The band of the Si-O stretch of OH bonded to Si (mixed with the motion of the slab's own bonds; 2 modes per cell) at the reacting site after the step O-HfI3* + H2O → O-HfI2(OH)* + HI (earlier: HfI4 binds at O-H and loses I as HI) on α-cristobalite SiO2(101) with 4.9 single silanols per nm² (1.6 nm² cell) was studied in GGA-PBEsol (remark: such values missed their lab check in r2SCAN+rVV10; the product may have lower forms), where its harmonic wavenumber (intensity-weighted mean) equals 975 cm-1.